Task: estimate the DFT (PBEsol) result for CdCN₂ [R3̄m] (remark: doubtful: differences from other cells or methods may come from unequal k-meshes, smearings or other settings; without LO-TO splitting).
Answer: maximum zone-center phonon frequency (no LO-TO splitting) 2051 cm^-1